crystal & space group & case & theory & remark & result \\
\hline
orthorhombic LaInO3 & Pnma & - & DFT-PBE & - & hole effective mass (harmonic mean over directions) 1.127 m₀ \\
InAlS₃ & R3c & +2% isotropic strain within the (0001) plane & DFT-PBEsol & - & hole effective mass (harmonic mean over directions) 0.692 m₀ \\
BaSrHf₂O₆ & Fm3̄m & - & rSCAN & doubtful & hole effective mass (harmonic mean over directions) 1.244 m₀ \\
TaSbO₅ & P2/m & - & PBE+U & - & hole effective mass (harmonic mean over directions) 1.595 m₀ \\
Ga₄AlP₅ & Cm & +2% isotropic strain within the (001) plane & DFT-PBEsol & - & hole effective mass (harmonic mean over directions) 0.202 m₀ \\
MgTe3 & P-421m & - & DFT-PBE & - & hole effective mass (harmonic mean over directions) 0.359 m₀; Hill shear modulus 8.07 GPa; polycrystalline Young's modulus (Hill) 20.53 GPa; elastic constant C11 57.19 GPa; elastic constant C12 26.63 GPa \\
LaY₃O₆ & P3m1 & - & DFT (r2SCAN) & - & hole effective mass (harmonic mean over directions) 1.172 m₀ \\
Ga2InP3 & P3m1 & - & GLLB-SC & - & hole effective mass (harmonic mean over directions) 0.245 m₀ \\